Computed values

Q: What does vdW-DF-cx give for Tl₂Sb₂TeSe₂S in P-1, no. 2?
A: The volume per atom is 29.5 Å^3/atom.

Task: estimate the r2SCAN+rVV10 result for Y₂ZrN₂S₂ in Pnma, no. 62.
Answer: volume per atom 18.3 Å^3/atom

Q: What does r2SCAN+U give for Mg₇Mn₅V₄O₁₆ in P4mm, no. 99?
A: The largest local moment is 4.18 μB, the spontaneous magnetization is 0.00 T and the energy advantage of parallel spin alignment over the best alternative arrangement is -175 meV per magnetic atom.

Q: What does HSE give for Ti2TcO6 in Pbcn?
A: The calculated Eg is 2.93 eV.

Task: estimate the r²SCAN result for AlGe₃N₅ in Pmn2₁, no. 31.
Answer: density 4.93 g/cc, formation energy with respect to competing phases 86 meV per atom and cohesive energy 4.76 eV/atom

Task: estimate the r2SCAN+rVV10 result for BiRuF₇ in P2₁/c, no. 14.
Answer: volume per atom 12.8 Å^3/atom

Q: What does r²SCAN give for AuInHfF6 in P-1?
A: The volume per atom is 14.1 Å^3/atom.

Q: What does r²SCAN give for TaCrRu2 in Fm-3m?
A: The E_form is -0.21 eV/atom.

Task: estimate the r²SCAN result for Ho₃Ru₃InGa₈ in Pm-3m, no. 221.
Answer: volume per atom 17.4 Å^3/atom

Task: estimate the r²SCAN result for BaCaPtAs₂ in C2/m, no. 12.
Answer: E_form -1.14 eV/atom

Task: estimate the r2SCAN+U result for Cu₃ZnBeO₅ in P4₂mc, no. 105.
Answer: max. AM spin splitting 0.88 eV, mean altermagnetic spin-splitting energy ⟨ΔE⟩ 0.303 eV and energy by which the lowest altermagnetic ordering is favored over its best non-AM competitor 0.6 meV per magnetic atom

Q: What does r²SCAN give for Au₂InSn₂Si₃ in P3m1, no. 156?
A: The volume per atom is 24.2 Å^3/atom.

Q: What does r²SCAN give for ZnZrO₃ in R3m, no. 160?
A: The volume per atom is 11.9 Å^3/atom.

Task: estimate the r²SCAN result for MnPd8 in P-1.
Answer: B0 174 GPa

Q: What does r²SCAN give for TaFe2Rh in F-43m?
A: The largest local moment is 3.26 μB, the spontaneous magnetization is 1.16 T, the spin polarization ratio at the Fermi energy (absolute value) is 0.00 % and the energy advantage of parallel spin alignment over the best alternative arrangement is 134 meV per magnetic atom.

Task: estimate the r2SCAN+U result for BaMnTaO₅ in P-1, no. 2.
Answer: E_form -2.96 eV/atom

Task: estimate the r2SCAN+DMFT at 600 K with a fixed double counting result for Fe5AlGeSi3 in R3m (double counting: fixed, bands: r2scan, kelvin: 600).
Answer: spectral weight on magnetic ions normalised to the total at the poorer edge of the DMFT energy gap, assigned 0 if there is no gap or a broad band sets it 0.00 %

Task: estimate the r²SCAN result for Ca3Sn3O4 in P-3m1.
Answer: density 4.93 g/cc, cohesive energy 4.85 eV/atom and density of states at the Fermi energy 0.21 per eV per atom

Task: estimate the r²SCAN result for Ca₂Bi₂(PO₄)₃Cl in P1, no. 1.
Answer: volume per atom 14.5 Å^3/atom

Task: estimate the r²SCAN result for LuScCr4Si4 in P21/m.
Answer: shear elastic modulus 84 GPa and modulus of elasticity in tension 197 GPa

Q: What does r²SCAN give for MgTa₂O₅ in Pca2₁, no. 29?
A: The E_form is -2.96 eV/atom.

Q: What does G₀W₀@HSE06 give for MnF3 in C2/c (start: HSE06)?
A: The G₀W₀(HSE06) fundamental gap is 4.19 eV, the minimum spin-conserving direct band gap (HSE06+G0W0) is 4.19 eV, the energy separation between spin-up and spin-down conduction band minima from one-shot GW on HSE06 is 2.38 eV and the VBM spin splitting (G0W0, HSE06 starting point) is 3.19 eV.

Task: estimate the r²SCAN result for Zn₃MnVN₄ in C2, no. 5.
Answer: total magnetic moment per atom 0.04 μ_B/atom

Q: What does r2SCAN+U+rVV10 give for VI₃ in P6₃/mcm, no. 193?
A: The E_form is -0.55 eV/atom.
In the lab, VI3 (phase not stated) shows a formation enthalpy of -280.33 kJ/mol (298 K).